First-principles data

DFT-r2SCAN gives Y3MgNi2 (space group P4/mmm) an Y 4d partial density of states at the Fermi level per eV per Y atom of 0.73 and a Ni 3d partial density of states at the Fermi level per eV per Ni atom of 0.57. r2SCAN+rVV10 gives Ba6Sb3IBr2 (space group C2/m) a Ba–Sb nearest-neighbor distance of 3.39 angstrom, a Ba–Br nearest-neighbor distance of 3.56 angstrom and a Ba–I nearest-neighbor distance of 3.62 angstrom. DFT-r2SCAN predicts that orthorhombic ordered SrIn₀.₇₅Ga₀.₂₅ (space group No. 25) has a ⟨q_Bader⟩(Sr) of 1.31 e, a ⟨q_Bader⟩(In) of -1.30 e and a ⟨q_Bader⟩(Ga) of -1.33 e. DFT-r2SCAN gives cubic ScMgIr₄ (space group No. 216) a free-carrier plasma energy without interband screening of 3.63 eV, a lowest-energy plasmon of 15.71 eV, a solar absorptance of an opaque sample of 32 %, a luminous transmittance T_lum for a 10 nm thin film of 9 % and a mean imaginary part of the interband dielectric function from 800 to 2500 nm of 63. r2SCAN+U gives cubic Ra₂MnZrO₆ (space group No. 225) an electron effective mass mn* (density of states) of 8.7 m0, an effective density of states in the conduction band at 300 K of 6.4e+20 cm^-3, an energy of the next same-spin conduction band above the lowest conduction band of 0.00 eV, a mh* of 3.2 m0, a valence-band density-of-states effective mass of 13 m0 and an effective density of states in the valence band at 300 K of 1.2e+21 cm^-3. DFT-r2SCAN predicts that triclinic Li₃AlMo₂O₆(AsO₄)₂ (space group No. 2) has an electron band mass of 4.80 m0. r2SCAN+rVV10 gives monoclinic CsCu₂I₂Cl (space group No. 11) a V/N of 30.4 Å³ per atom. DFT-r2SCAN predicts that hexagonal MgPd₂Sb (space group No. 194) has a Mg-site Vzz of 2.78 ×10²¹ V/m², a (Vxx − Vyy)/Vzz at the Mg site of 0.00, a magnitude of the Mg quadrupole coupling constant of 13.4 MHz, a maximum magnesium nuclear quadrupole resonance (NQR) frequency of 4.02 MHz, a Pd-site Vzz of -2.84 ×10²¹ V/m² and a (Vxx − Vyy)/Vzz at the Pd site of 0.00.